Calculated properties

Compound	Space group	Case	Method	Mean distance to the nearest neighbour [Å]	Shortest distance from S to its first shell of neighbours [Å]	Longest distance from S to its first shell of neighbours [Å]
ordered CdS0.5Se0.5	P3m1	uniaxial [11-20] strain of +1.5%, laterally clamped	PBEsol	2.568	2.531	2.561